MgSbSe2Br, (110) film, ca. 11 Å thick, in the ordered crystal's own setting by GGA-PBEsol -> electron affinity χ 4.18 eV
LaScO3 (P-6m2), (11-20) surface, 14.8 Å film by GGA-PBEsol -> electron affinity χ 4.13 eV